Calculated properties

glassy InGaZnO4, In atom (bonded to 5 O; to 6 O without the defect; 2.46 Å from the defect) at an O vacancy (charge +2; the missing O was bonded to 2 In and 1 Ga; nearest metals Ga at 2.4 Å, In at 2.5 Å, In at 2.5 Å, Ga at 3.0 Å and Zn at 3.1 Å)
functional: DFT (r2SCAN)
remark: such values missed their lab check, which had only other elements; a learned potential made the glass
C_Q (e²qQ/h) of ¹¹⁵In: 333 MHz
EFG asymmetry parameter η: 0.37